Simulation summary

compound  theory  remark  first-neighbour Mo distance at the step foot [Å]  Bader charge at the step's foot [e]  unsigned Hirshfeld atomic spin moment at the foot of the step [μ_B]
single Co adatom at a close-packed step of Mo(110)  r2SCAN+rVV10  functionals disagree on its spin; the slab's magnetism may be an artefact  2.41  -0.25  1.99